PET-OMAD-S (machine-learned potential) gives the (010) surface plane of TaVH (Cm, No. 8) (8.1 Å thick film) a surface energy of 2.51 J m⁻².
DFT-PBEsol predicts that MgZnCd2O4 (Amm2, No. 38) has a formation energy from the elements of -1.52 eV per atom.